First-principles data

When a sulfur-on-nitrogen substitution in MnN in I4/mmm (substitution level 1/16) is calculated with HSE06, the average DOS within approximately ±0.4 eV of the Fermi level is 0.206 states/eV per atom, the degree of spin polarisation around E_F is -6.39 % and the highest spin magnetic moment among all atomic sites is 3.647 μ_B.